First-principles data

* CrFe2Pt in P4/mmm: r2SCAN meta-GGA (remark: metallic, and in good metals electrons carry most of the heat) B/G ratio 1.63, longitudinal speed of sound 5.32 km/s, shear wave velocity 3.09 km/s, vm 3.43 km/s, Debye characteristic temperature 433 K, minimum lattice thermal conductivity 1.1 W m⁻¹ K⁻¹
* Zr3RhPt2In2Al in Amm2: r2SCAN meta-GGA R(450 nm) 49 %, R(550 nm) 54 %, R(633 nm) 53 %, R(650 nm) 53 %